Simulation summary

(213̄3) twin boundary of HCP Ti by DFT (r2SCAN) (remark: a lower structure may exist; may depend on the cell's size) -> nearest-neighbor Ti-Ti distance (shortest) 2.55 Å
TiZn₂ Laves phase by rev-vdW-DF2 -> nearest-neighbor Ti-Ti distance 2.942 Å, shortest titanium-zinc distance 2.922 Å, nearest-neighbor Zn-Zn distance 2.441 Å